amorphous HfO₂ with 6.7 F atoms/nm², Hf atom (bonded to 4 N, and to F of the surface) of intact adsorbed Hf(NMe2)4, coverage 0.84 × 10¹⁴ cm⁻² | HSE06 ΔSCF on r2SCAN+rVV10 geometries (remark: not checked against measurements; one small patch, and a learned potential made the glass; the surface is metastable, as it has a lower form; less sure for a transition metal in a compound) | Hf 4f7/2 chemical shift ΔE_B relative to Hf with 4 N nearest neighbours in Hf(NMe2)4 vapour: 1.51 eV